[r²SCAN] Ni2YGe3 in I4/mmm (remark: metallic, and in good metals electrons carry most of the heat): bulk/shear modulus ratio = 1.99, compressional wave velocity = 5.32 km/s, shear wave velocity = 2.92 km/s, vm = 3.26 km/s, Debye temperature = 382 K, glass limit of κ_lat = 0.96 W/m-K